DFT results

The reaction WCl5 → WCl4* + Cl* (dissociative adsorption) on unpassivated Al(111) surface (1.10 nm² slab cell) was studied in r2SCAN+rVV10, where its W-Cl distance at the transition state (a bond that the reaction breaks) equals 3.41 Å and its lower bound on the transition state's imaginary frequency equals 66 cm-1.